DFT results

- fluorite-type cobalt disilicide (110) surface (Fm-3m), 5.6 Å slab: PW91 (remark: doubtful: it includes the strain energy of another functional's geometry) surface energy per unit area 1.63 J/m2
- magnesium calcium chloride Mg2CaCl6 (C2/m), freestanding sheet, 1-layer: r²SCAN+D3(BJ) calculated E_gap 6.20 eV
- zirconium tungsten carbide ZrWC (P3m1): PBEsol c13 136.8 GPa, c33 424.5 GPa, c44 56.90 GPa
- InGaSeTe (Cm), freestanding sheet, 1-layer: PBE+D3(BJ) enthalpy of formation -0.31 eV atom⁻¹
- tin germanide Sn4Ge3 (C2/m), (001)-oriented surface, 12.3 Å slab: optB88-vdW workfunction 4.21 eV
- tungstenite (tungsten disulphide) (P63/mmc), freestanding sheet, 2 layers thick: rev-vdW-DF2 cleavage energy Ecl 0.39 J/m2
- Co3NiH4 (Pm-3m): PET-OMat-S (machine-learned potential) volume per atom 6.4 Å³/atom
- TaNb2C3 (I4/mmm), (001) surface, 20.2 Å film: SCAN workfunction 3.62 eV
- In2Ga3P2As3 (Imm2), (010) surface, 8.1 Å film: PBEsol average distance from each atom to its closest neighbor 2.439 angstrom, film thickness t from the outermost nuclear positions 6.681 angstrom, min. internuclear distance 2.377 angstrom
- rocksalt zirconium mononitride, fluorine replacing nitrogen, 1-in-16 replacement: SevenNet-0 (machine-learned potential) ΔE_sub 0.07 eV
- Ta2AsP (11-20) surface (P-6m2), 10.0 Å slab: PBEsol surface energy per unit area 2.60 J/m2
- PdBiSb (P-1), (001) surface, 19.0 Å film: PBE average distance from each atom to its closest neighbor 2.790 angstrom, film thickness t from the outermost nuclear positions 17.01 angstrom, min. internuclear distance 2.719 angstrom
- Al2PAs (C2): PET-MAD-S 1.6 (machine-learned potential) bulk modulus K 73 GPa
- Hf3TiO8 (I-42m), neutral Hf vacancy (8-fold site), 24-atom cell: PBEsol (remark: doubtful: the moment doesn't fit the electron count, so bands are partly filled on this k-mesh) total spin moment ms of the cell 2.749 μ_B, largest atomic spin magnetic moment 0.452 μ_B
- InGaSSe (R3m), freestanding sheet, 4 layers thick: PBE+D3 (remark: doubtful) ionisation energy 5.56 eV
- Ba4Se3S (Pm-3m): PET-OMat-S (machine-learned potential) VRH shear modulus G 21.54 GPa, Young's modulus E in the Hill approximation 54.04 GPa, Γ-point frequency of the computational cell's topmost phonon branch 130.8 cm^-1, excess enthalpy over a mechanical mixture of Fm-3m BaS and Fm-3m BaSe 8.819 meV per atom, ν_VRH 0.254, isotropic aggregate VP 3.748 km s⁻¹